Calculated properties

* CaZn4Ge3 (space group P4/mmm): r²SCAN wavelength of the dip in reflectivity 600 nm, reflectivity at the dip 52 %
* LaMg2Ge (space group P4/mmm): r²SCAN lanthanum electric field gradient (Vzz) 9.86 ×10²¹ V/m², asymmetry parameter of the electric field gradient at La 0.00, La quadrupolar coupling constant CQ (absolute value) 49.1 MHz, maximum lanthanum nuclear quadrupole resonance (NQR) frequency 10.5 MHz, magnesium electric field gradient (Vzz) -1.05 ×10²¹ V/m², asymmetry parameter of the electric field gradient at Mg 0.27